First-principles data

thermal atomic layer deposition of CoSi₂ from Co₂(CO)₈, followed by SiH₄ and then H₂, on the Si-terminated CoSi₂(111) surface, doses: 10 Pa for 2 s then 100 Pa for 10 s then 100 Pa for 10 s, with 5 s purges
functional: a mean-field microkinetic model on RPBE//rev-vdW-DF2 (worse than guessing on published processes)
remark: this model missed its lab check; growth from the precursor alone may be false; the model has no sink for the precursor's carbon, so any that stays limits growth; no growth of CoSi2; that may be false, as this functional puts deposition too far uphill
net Co growth per cycle (200 °C): 0.00 atoms/nm²
net Si growth per cycle (200 °C): 0.00 atoms/nm²